| Compound | Space group | Functional | Computed band gap [eV] |
|---|---|---|---|
| WSn3Se3Te5 | P3m1, #156 | vdW-DF-C09 | 0.0 |
| Sn2HfZrO6 | P4mm, #99 | HSE06@PBE | 2.2 |
| ScGaAl2N4 | P-42m, #111 | PBEsol0 | 5.0 |
| Ti2S3Se | Cm, #8 | PBE+D3(BJ) | 0.0 |